| Crystal | Symmetry | System | Functional | Remark | Result |
|---|---|---|---|---|---|
| GeAsSe | Pnna | interstitial N, in the growth that favours it most, with chemical potentials relative to the elements of -1.03 eV for N | r2SCAN+rVV10 with HSE06 band edges | a lower state may be missing; not checked against measurements | E_f(q = +3, EF = E_VBM) 2.16 eV; E_f(q = +1, EF = E_VBM) 2.15 eV; E_f(q = 0, EF = E_VBM) 2.78 eV; E_f(q = -1, EF = E_VBM) 4.25 eV; E_f(q = -3, EF = E_VBM) 9.05 eV; defect formation energy with EF halfway between the VBM and CBM 2.78 eV |
| Hf0.5Zr0.5O2, polar orthorhombic phase (Pca21) | - | film constrained in plane to the (111) net of the polar phase, biaxially strained by +3%, own lowest-energy orientation, alloy modeled by one Hf16Zr16O64 SQS | HSE06 on r2SCAN+rVV10 geometries | not checked against measurements | highest occupied level relative to that of the polar Pca2_1 film, aligned at the anions 0.00 eV; conduction-band offset relative to the polar Pca21 film (anion-aligned) 0.00 eV |
| SiCl3CH3 surface species on an WSi2(112) slab (tetragonal, Si-terminated) | - | - | detailed balance with unit sticking on optB88-vdW//rev-vdW-DF2 | the same calculation in rev-vdW-DF2 missed its lab check on binding energies | log10(kd/s⁻¹) for desorption at 200 °C 10.9; log10(kd/s⁻¹) for desorption at 300 °C 11.7; log10(kd/s⁻¹) for desorption at 400 °C 12.3 |
| dissociative electron ionisation of an isolated YI molecule into Y⁺, neutral I and 2 outgoing electrons | - | - | B2GP-PLYP-D3(BJ)//ωB97X-D3(BJ) | not checked against measurements; includes a large, rough spin-orbit shift; a ground state's spin is unsure | Eth (thermochemical, 0 K) 9.99 eV |
| hexagonal vanadium(III) nitride (VN) | #187 | cobalt diffusing by the vacancy mechanism, V-site substitutional–vacancy pair, vacancy also on the V site | RPBE on r2SCAN geometries | the same calculation in r2SCAN missed its lab check | activation energy for diffusion with a frozen-in vacancy concentration 1.86 eV |
| aqueous [TaO(C2H4NO2)2(OH)(H2O)] complex | - | distorted pentagonal bipyramidal, singlet, ligand bound by 2 amine N and 2 carboxyl O; ligand, in any protonation state: glycinate | B3LYP-D4/C-PCM with no outer waters | - | r(O–H) for the most positive H 0.971 Å; vibrational ZPE 479.5 kJ/mol; CN(Ta) 7 |
| gas-phase dissociation tBuF → CH3CF(CH2)CH3 + H | - | parent molecule: tert-butyl fluoride | ωB97M-V//ωB97X-D3(BJ) | not checked against measurements | dissociation energy at 0 K 4.38 eV |
| gas-phase dissociative ionization e⁻ + GeMe2Et → GeMe2 + C2H5⁺ + 2 e⁻ | - | - | ωB97M-V//ωB97X-D3(BJ) | not checked against measurements; a structure keeps a stray imaginary mode | Eth (thermochemical, 0 K) 9.83 eV |
| 3R-MoS2 | R3m | Al on Mo's site | HSE06 | - | d_min(Al–S), q = 0 2.39 Å; Al displacement from the ideal lattice site, charge state 0 0.01 Å; d_min(Al–S), q = -1 2.38 Å; Al displacement from the ideal lattice site, charge state -1 0.01 Å; d_min(Al–S), q = -2 2.35 Å; Al displacement from the ideal lattice site, charge state -2 0.02 Å |
| gas-phase dissociative ionization e⁻ + Ru(CO)3(CNMe) → Ru(CO)3⁺ + CNMe + 2 e⁻ | - | CNMe: methyl isocyanide | r2SCAN-D4//ωB97X-D3(BJ) | not checked against measurements | Eth (thermochemical, 0 K) 9.83 eV |
| splitting of surface-bound SiH into adsorbed hydrogen and silicon atoms on Ir(111) | - | - | harmonic transition-state theory on r2SCAN+rVV10//rev-vdW-DF2 | the same calculation in rev-vdW-DF2 missed its lab check on barriers; the saddle is mainly another motion than the bond's breaking | log10 of the forward rate constant in s⁻¹ at 200 °C 5.5; log10 of the forward rate constant in s⁻¹ at 300 °C 6.8; log10 of the forward rate constant in s⁻¹ at 400 °C 7.8; base-10 logarithm of the per-site reverse rate constant in s⁻¹ at 300 °C and unit coverages 6.7 |
| β-Si3N4(0001) functionalized with NH2 at 6.0/nm² and NH at 6.0/nm² | - | band of the antisymmetric C-H stretch of CH3 bonded to N (the higher in wavenumber of 2 such; one mode per cell) at the reacting site after the step N-H* + Hf(NEtMe)4 → N-Hf(NEtMe)3* + HNEtMe, cell area 1.5 nm² | rev-vdW-DF2 | not checked against measurements; the product may have lower forms | integrated IR absorption intensity per cell, polarised along the surface normal 0.0 km/mol |
| bond-breaking step that turns adsorbed AlFI2 into adsorbed AlI2 plus fluorine adatom on Al/Rh-terminated RhAl(110) | - | - | harmonic transition-state theory on r2SCAN+rVV10//rev-vdW-DF2 | the same calculation in rev-vdW-DF2 missed its lab check on barriers; only an estimate, as no saddle converged | log10 of the reactive sticking probability at 300 °C 0.0 |
| gas-phase dissociative electron attachment e⁻ + Rh(MeCp)(C2H4) → Rh(C2H4)⁻ + MeCp | - | - | PBE0-D3(BJ)//ωB97X-D3(BJ) | not checked against measurements | Eth (thermochemical, 0 K) 2.68 eV |
| H-transfer step from adsorbed CH3CH to the Ru(0001) surface, CH3CH* → CH2CH* + H* | - | - | rev-vdW-DF2 | this method missed its lab check | energy barrier for the surface reaction from the adsorbed initial state 0.31 eV |
| In-Zn-O in the amorphous phase (In:Zn at. ratio 2:1) | - | In atom (bonded to 5 O; 3.84 Å from the defect) at interstitial H (charge -1; as H on metal; nearest metals In at 1.9 Å, In at 2.1 Å, In at 3.6 Å, In at 3.7 Å and In at 3.8 Å) | HSE06 on r2SCAN geometries | such values missed their lab check, which had only other elements; a learned potential made the glass; usually not the lowest form at this charge | C_Q(¹¹⁵In) 261 MHz |
| gaseous AlMe2(NEtMe) | - | name: (ethylmethylamido)dimethylaluminium | CCSD(T)//ωB97X-D3(BJ) | not checked against measurements | adiabatic ionisation potential (AIP) 7.74 eV |
| amorphous In-Ga-Zn oxide (In:Ga:Zn = 2:1:3) | - | Zn atom (bonded to 4 O; 2.44 Å from the defect) at an O vacancy holding one H (charge +1; as H on metal; the missing O was bonded to 2 In and 2 Zn; nearest metals In at 1.9 Å, Zn at 1.9 Å, In at 2.4 Å, Zn at 2.4 Å and Zn at 3.7 Å) | HSE06 on r2SCAN geometries | such values missed their lab check; a learned potential made the glass | ⁶⁷Zn NMR quadrupolar coupling parameter C_Q 19.7 MHz |
| N occupying the oxygen site in a-InGaZnO4 cooled from the melt at 3 K/ps | - | on O site, pre-defect bond distances to Zn/In/In = 1.99/2.03/2.05 Å | r2SCAN | a learned potential made the glass; not checked against measurements, and a related check on crystals missed; one site in one model | reaction energy ΔE for V_O (charge 0) + ½N2 → filled site (charge -1) with EF at the conduction band minimum (negative if favourable) 1.15 eV; reaction energy ΔE for V_O (charge +2) + ½N2 → filled site (charge -1) with EF at the conduction band minimum (negative if favourable) 0.72 eV |
| gas-phase dissociation GaEtCl2⁻ → GaCl2⁻ + C2H5 | - | - | ωB97M-V//ωB97X-D3(BJ) | not checked against measurements | D(0 K) 1.06 eV |
| cubic metallic silver (Ag) | #225 | isolated [100] wire in vacuum, 1.31 nm in diameter,, 32-atom repeat unit, axial transport at 300 K | r2SCAN | not checked against measurements | ballistic Landauer conductance 13.7 G₀; ballistic electrical conductance divided by cross-section area 0.786 ×10¹⁵ S/m²; ballistic conductance per unit area relative to bulk 0.918; conductivity ratio σ/σ_bulk assuming equal, constant relaxation times 0.665 |
| cubic elemental silicon (Si) | #227 | interstitial chromium atom at a 30° Shockley partial dislocation, Burgers vector 1/6⟨112⟩, line along ⟨110⟩, glide plane (111), core structure: glide set, with its core atoms paired along the line, one defect per 15.4 Å of line | HSE06 on r2SCAN geometries | the same calculation in r2SCAN missed its lab check | Eb to the dislocation (Eb > 0 attractive), EF − E_VBM = 0.16 eV 0.57 eV; Eb to the dislocation (Eb > 0 attractive), EF − E_VBM = 1.11 eV 0.57 eV |
| B2 ZrRu | - | crystal structure from r2SCAN | PBEsol + Boltzmann transport with a constant mean free path | the same calculation in r2SCAN missed its lab check | 295 K Hall concentration (unsigned, from the mean Hall coefficient) 3.37 ×10²² cm⁻³; Hall mobility per nm of mean free path at 295 K 1.10 cm² V⁻¹ s⁻¹ |
| TS for the homogeneous vapor-phase exchange of ligands that converts MoCl5 and SiH2I2 into MoCl4I and SiH2ClI | - | doublet reaction channel | ωB97X-D3(BJ) | - | breaking Mo–Cl bond length 2.53 Å; Mayer bond order of the breaking Mo–Cl bond 0.58; breaking Si–I bond length 2.73 Å; Mayer bond order of the breaking Si–I bond 0.64; bond-forming Mo···I distance 2.76 Å; Mayer bond order of the forming Mo-I bond 0.78 |
| amorphous In-Ga-Zn oxide (In:Ga:Zn = 3:1:2) | - | O atom (neighbours Ga at 1.84 Å (which has 4 O), Zn at 1.96 Å (4 O), In at 2.16 Å (6 O)), defect-free, quenched sample 1, rearranged to a lower form, 1 eV broadening, energy scale calibrated to ZnO's measured peak | r2SCAN with a full core hole | such values missed their lab check; a learned potential made the glass | O K-edge absorption onset at a cross section of 0.25 Mb 531.78 eV; center of gravity of the O K-edge absorption from 528 to 548 eV 538.53 eV; X-ray absorption peak energy Ep (O K edge, 1st of 3 peaks) 533.1 eV; energy of the 2nd of 3 maxima in the oxygen K-edge X-ray absorption spectrum 537.4 eV; position of the 3rd of 3 oxygen K-edge X-ray absorption peaks 546.2 eV |
| the reaction SiHOCH(CH2N(CH3)2)(CH3)* → SiOCH(CH2N(CH3)2)(CH3)* + H* on Ni/Si-terminated NiSi(111) | - | - | harmonic transition-state theory on RPBE//rev-vdW-DF2 | the surface itself rearranges; the saddle has no imaginary mode on a rigid slab | log10 of the forward rate constant in s⁻¹ at 200 °C 13.0; log10 of the forward rate constant in s⁻¹ at 300 °C 13.1; log10 of the forward rate constant in s⁻¹ at 400 °C 13.1 |
| otherwise clean Ge(001)-(2×1) with the first atom dimerised to one B atom | - | reaction H* + H* → H2(g) (recombinative desorption) at neighbouring atoms of two dimers in one row (Ge-H and Ge-H), 2.56 nm² surface cell | transition-state theory on RPBE//r2SCAN+rVV10 | r2SCAN+rVV10 missed its lab check on barriers | lg(k/s⁻¹) at 300 °C 2.2; lg(k/s⁻¹) at 400 °C 3.8; lg(k/s⁻¹) at 500 °C 5.1 |
| V_O in amorphous Ga-Zn-O (Ga:Zn = 1:2 at. ratio) | - | averaged over 9 sites whose O site has 1 Ga and 3 Zn neighbours | HSE06 | a learned potential made the glass; not checked against measurements; the RPA puts such levels lower in energy | Ec − ε(2+/0) 0.35 eV; (+2/0) charge transition level below the conduction band minimum, after any downhill hop in each charge state 0.26 eV; +2/0 transition level below the conduction band, with both charges kept at one site 0.38 eV |
| PH3⁺ + W(CO) + 2e⁻ fragmentation channel of gas-phase W(CO)(PH3) under electron impact | - | - | CCSD(T)//ωB97X-D3(BJ) | not checked against measurements; a ground state's spin is unsure | Eth (thermochemical, 0 K) 11.26 eV |
| hexagonal tungsten monocarbide (WC) | #187 | (11-20) surface, structure type: WC, slab: 16.0 Å, cell: 1×1 (relaxed), plane spacing at cut: 1.46 Å, termination: W + C on both sides, site: C, depth below outermost atom: 1.34 Å | r2SCAN | r2SCAN probably overstates the clean faces' magnetism | outward displacement from the ideal bulk position 0.00 Å; in-plane displacement from the bulk position 0.02 Å; q_Bader -1.48 e; shortest carbon-tungsten distance 2.174 Å; on-site magnetic moment m 0.00 μB |
| Al-doped rutile TiO2 with 2 Al replacing Ti and 1 O vacancy per 8 formula units | - | lowest arrangement found, (100) film at 0% biaxial strain, space group Cm, the ideal rutile cell's axes | r2SCAN+rVV10 | not checked against measurements | unit-cell dimension a 4.534 Å; cell length b 4.534 Å; length of lattice vector c 2.954 Å; volume per formula unit 30.35 Å^3; max(abs(α − 90°), abs(β − 90°), abs(γ − 90°)) 1.7 deg |
| the gas-phase dissociation Ir(SiH3)(CO) → Ir(CO) + SiH3 | - | - | ωB97M-V//ωB97X-D3(BJ) | not checked against measurements; includes a large, rough spin-orbit shift | dissociation energy at 0 K 2.71 eV |